Computed values

Ba2SnTe3 in C2/c, (010) surface / the study of adsorption in HSE06 (starting from r2SCAN+rVV10's structures) / energy of sulfur adsorption with the Heyd–Scuseria–Ernzerhof (HSE06) functional: 0.26 eV
orthorhombic Ag$_{3}$Ca$_{4}$In in No. 25, (0 0 1) surface / the study of adsorption in HSE06 (starting from r2SCAN's structures) / energy of sulfur adsorption with the Heyd–Scuseria–Ernzerhof (HSE06) functional: -2.448 eV
cubic Nb$_{3}$Sb in No. 223, (1 0 0) surface / the study of adsorption in HSE06 (starting from r2SCAN's structures) / energy of sulfur adsorption with the Heyd–Scuseria–Ernzerhof (HSE06) functional: -3.09 eV
monoclinic Ga$_{2}$Te$_{3}$ in No. 9, (0 1 0) surface / the study of adsorption in HSE06 (starting from r2SCAN+rVV10's structures) / energy of sulfur adsorption with the Heyd–Scuseria–Ernzerhof (HSE06) functional: 0.34 eV
monoclinic GeLi$_{5}$P$_{3}$ in No. 15, (1 0 0) surface / the study of adsorption in HSE06 (starting from r2SCAN's structures) / energy of sulfur adsorption with the Heyd–Scuseria–Ernzerhof (HSE06) functional: -0.58 eV
hexagonal Cu$_{3}$Ga in No. 194, (0001) surface / the study of adsorption in HSE06 (starting from r2SCAN's structures) / energy of sulfur adsorption with the Heyd–Scuseria–Ernzerhof (HSE06) functional: -0.702 eV
orthorhombic Cd$_{2}$MgSe$_{3}$ in No. 36, (1 0 0) surface / the study of adsorption in HSE06 (starting from r2SCAN+rVV10's structures) / energy of sulfur adsorption with the Heyd–Scuseria–Ernzerhof (HSE06) functional: 1.03 eV
cubic AgCu$_{4}$Th in No. 216, (1 1 1) surface / the study of adsorption in HSE06 (starting from r2SCAN's structures) / energy of sulfur adsorption with the Heyd–Scuseria–Ernzerhof (HSE06) functional: -2.147 eV
monoclinic Ag$_{2}$CdSeSiTe$_{3}$ in No. 8, (0 1 0) surface / the study of adsorption in HSE06 (starting from r2SCAN+rVV10's structures) / energy of sulfur adsorption with the Heyd–Scuseria–Ernzerhof (HSE06) functional: 0.23 eV
tetragonal GePd$_{3}$ in No. 140, (2 1 1) surface / the study of adsorption in HSE06 (starting from r2SCAN's structures) / energy of sulfur adsorption with the Heyd–Scuseria–Ernzerhof (HSE06) functional: -1.253 eV
tetragonal MgZn$_{4}$Zr$_{3}$ in No. 139, (0 0 1) surface / the study of adsorption in HSE06 (starting from r2SCAN's structures) / energy of sulfur adsorption with the Heyd–Scuseria–Ernzerhof (HSE06) functional: -3.20 eV
triclinic Ag$_{17}$Cu$_{23}$ in No. 1, (0 0 1) surface / the study of adsorption in HSE06 (starting from r2SCAN's structures) / energy of sulfur adsorption with the Heyd–Scuseria–Ernzerhof (HSE06) functional: -1.08 eV